| Crystal | System | Method | Remark | Result |
|---|---|---|---|---|
| SiI2OCH(CH3)2(a) → CH3CH(CH3)O(a) + SiI2(a) on the Si-terminated (111) surface of TiSi2 with the C54 structure | - | RPBE//rev-vdW-DF2 | - | reaction barrier measured from the adsorbed reactant 0.40 eV |
| the reaction HCOO* → HCO* + O* on Ru(10-15) | - | r2SCAN+rVV10//rev-vdW-DF2 | the same calculation in rev-vdW-DF2 missed its lab check; a much lower path may exist | reaction barrier measured from the adsorbed reactant 1.16 eV |
| the reaction Ni(CH2CHCH2)(Cp)* → Ni(cyclo[CCHCHCHCH])(CH2CHCH2)* + H* on Al/Ni-terminated NiAl(110) precovered with 0.6 Ni(Cp) per nm² | 1.64 nm² cell | optB88-vdW//rev-vdW-DF2 | the same calculation in rev-vdW-DF2 missed its lab check on clean surfaces' barriers; DFT didn't follow the whole path | reaction barrier measured from the adsorbed reactant 0.76 eV; reverse activation energy relative to the separately adsorbed products 1.31 eV; transition-state level on the energy profile, with the gas-phase reactant as zero -0.11 eV |
| reaction Rh(acac)3* → Rh(CH3C(O)CC(CH3)O)(acac)2* + H* on Al/Rh-terminated RhAl(110) | acac: acetylacetonate | optB88-vdW//rev-vdW-DF2 | the same calculation in rev-vdW-DF2 missed its lab check | reaction barrier measured from the adsorbed reactant 0.89 eV; transition-state level on the energy profile, with the gas-phase reactant as zero -0.38 eV |
| Zn(C2H5)* → Zn* + C2H5* on Ni(111) | - | r2SCAN+rVV10//rev-vdW-DF2 | the same calculation in rev-vdW-DF2 missed its lab check | reaction barrier measured from the adsorbed reactant 0.70 eV |
| *MoO2(NH2)Cl2 → *MoO2(HCl)(NH)Cl on β-Mo2N(001) (Mo/N termination) | - | rev-vdW-DF2 | this method missed its lab check | reaction barrier measured from the adsorbed reactant 1.44 eV |
| Si2H6* dissociation to SiH3SiH2* + H* at the (111) surface of molybdenum | - | r2SCAN+rVV10//rev-vdW-DF2 | the same calculation in rev-vdW-DF2 missed its lab check; it probably has a faster way to split | reaction barrier measured from the adsorbed reactant 0.06 eV; transition-state level on the energy profile, with the gas-phase reactant as zero -2.24 eV |
| the reaction Ir(CH2CHCH2)3* → Ir(CH2CHCH2)2* + CH2CHCH2* on Ir(211) | - | RPBE//rev-vdW-DF2 | - | reaction barrier measured from the adsorbed reactant 0.16 eV; transition-state level on the energy profile, with the gas-phase reactant as zero -2.70 eV |
| the reaction cyclo[CH(SiCl3)CHCHCHCH]* → cyclo[CH(SiCl2)CHCHCHCH]* + Cl* on Ni-terminated δ-Ni2Si(100) (axes b < a < c) | - | r2SCAN+rVV10//rev-vdW-DF2 | the same calculation in rev-vdW-DF2 missed its lab check; the barrier may be too low, as DFT didn't follow the whole path | reaction barrier measured from the adsorbed reactant 1.44 eV; transition-state level on the energy profile, with the gas-phase reactant as zero -1.02 eV |
| I atom transfer from adsorbed SiIOH to the Si-terminated (112) surface of tetragonal MoSi2, leaving SiOH* | - | r2SCAN+rVV10//rev-vdW-DF2 | the same calculation in rev-vdW-DF2 missed its lab check | reaction barrier measured from the adsorbed reactant 0.13 eV |
| Ni(CO)3* → Ni(CO)2* + CO* on the Ni/Si-terminated NiSi(010) surface (b < a < c) | - | optB88-vdW//rev-vdW-DF2 | the same calculation in rev-vdW-DF2 missed its lab check | reaction barrier measured from the adsorbed reactant 0.10 eV |
| Br atom transfer from adsorbed TiBr2 to the Al-terminated Al3Ti(110) surface, leaving TiBr* | - | optB88-vdW//rev-vdW-DF2 | the same calculation in rev-vdW-DF2 missed its lab check; the program warned about an electronic state | reaction barrier measured from the adsorbed reactant 0.72 eV |
| BN(CH3)2* dissociation to N(CH3)2* + B* at the (110) surface of tungsten | - | r2SCAN+rVV10//rev-vdW-DF2 | the same calculation in rev-vdW-DF2 missed its lab check | reaction barrier measured from the adsorbed reactant 1.37 eV |
| Al–ligand bond cleavage on Al-terminated Al3Ta(110) (Al(CH3CH(CH2)CH3)Br* → AlBr* + CH3CH(CH2)CH3*) | - | r2SCAN+rVV10//rev-vdW-DF2 | the same calculation in rev-vdW-DF2 missed its lab check | reaction barrier measured from the adsorbed reactant 1.14 eV |
| surface reaction CH3CH2CHCH2* → CH3CH2CHCH* + H* on the Si-terminated PtSi(011) surface (axes b < a < c) | - | rev-vdW-DF2 | this method missed its lab check | reaction barrier measured from the adsorbed reactant 1.59 eV; transition-state level on the energy profile, with the gas-phase reactant as zero -0.24 eV |
| H abstraction from adsorbed SiH3OC(CH3)(CHC(CH3)(O)), giving SiH2OC(CH3)(CHC(CH3)(O))* + H*, on Rh(211) | - | rev-vdW-DF2 | this method missed its lab check; a lower, chelated state may have been missed; it probably has a faster way to split; the saddle is mainly another motion than the bond's breaking | reaction barrier measured from the adsorbed reactant 0.12 eV |
| reaction Mo((CH3)3CN)2(N(CH3)2)* → Mo((CH3)3CN)2* + N(CH3)2* on Si-terminated Mo3Si(110) | - | r2SCAN+rVV10//rev-vdW-DF2 | the same calculation in rev-vdW-DF2 missed its lab check | reaction barrier measured from the adsorbed reactant 0.50 eV |
| dissociation step C2(a) → 2 C(a) on NbSi2(10-12) with an outermost Si layer | - | rev-vdW-DF2 | this method missed its lab check; the saddle has no imaginary mode on a rigid slab | reaction barrier measured from the adsorbed reactant 1.43 eV |
| CO2(ads) → CO(ads) + O(ads) on Al-terminated γ-TiAl(110) | - | r2SCAN+rVV10//rev-vdW-DF2 | the same calculation in rev-vdW-DF2 missed its lab check; the slab's lower magnetic state isn't used | reaction barrier measured from the adsorbed reactant 0.08 eV; transition-state level on the energy profile, with the gas-phase reactant as zero -1.17 eV |
| the reaction Al(CH3)3Cl* → Al(CH3)3* + Cl* on Al/Ir-terminated IrAl(110) | - | rev-vdW-DF2 | this method missed its lab check; further bonds break past the saddle | reaction barrier measured from the adsorbed reactant 0.16 eV |
| Al(CH3)Cl* dissociation to Al(CH3)* + Cl* at the (0001) surface of cobalt | - | RPBE//rev-vdW-DF2 | - | reaction barrier measured from the adsorbed reactant 0.06 eV |
| reaction C2* → 2 C* on Si-terminated TiSi(210) (axes b < c < a) | - | rev-vdW-DF2 | this method missed its lab check; the surface itself rearranges; only an estimate, as no saddle converged | reaction barrier measured from the adsorbed reactant 1.54 eV |
| the reaction COH* → CO* + H* on N/Ti-terminated TiN(100) | - | RPBE//rev-vdW-DF2 | - | reaction barrier measured from the adsorbed reactant 0.91 eV |
| H loss from cyclic C(CHCH3)CHCHCHCH* to cyclic C(CHCH3)CCHCHCH* and adsorbed H on Si-terminated NiSi2(111) | - | RPBE//rev-vdW-DF2 | - | reaction barrier measured from the adsorbed reactant 1.70 eV; transition-state level on the energy profile, with the gas-phase reactant as zero 0.82 eV |
| the reaction CH2CHCHCCHCH* → CHCHCCHCH* + CH2* on Cu(111) | - | rev-vdW-DF2 | this method missed its lab check; the saddle has no imaginary mode on a rigid slab | reaction barrier measured from the adsorbed reactant 1.55 eV |